Computed values

Within WC, the point defect Ba(K) in KBrF4 [I4/mcm] (1-in-4 replacement) (remark: doubtful: it includes the strain energy of another functional's geometry) is found to have a substitutional energy of -2.5 eV.
Within DFT-PBEsol, the (11-20) face of NiCo2Fe [R3m] (4.9-Å-thick slab) is found to have a DOS near EF (about ±0.2 eV) of 1.130 states/eV per atom, a spin polarization ratio near the Fermi energy of -67.75 % and a highest spin magnetic moment among all atomic sites of 2.947 μ_B.